When Ga3Ge2 [R-3m] is calculated with LDA (VWN), the theoretical band gap is 0.0 eV.

When Zn4S3Te [Cm, No. 8] (-2% biaxial strain in the (001) plane) is calculated with PBEsol, the volume is 21 Å³/atom.

When AuBa2SbS4 [Pmmm, No. 47] is calculated with PBEsol, the density of states within about 0.2 eV of the Fermi level is 0.233 states/eV per atom.

As measured, Ga2O3 (R-3c) has a smallest direct gap of 5.3 eV (α (corundum)). We ran PBE+D3 on α-gallium(III) oxide and found that its theoretical smallest direct gap is 2.984 eV.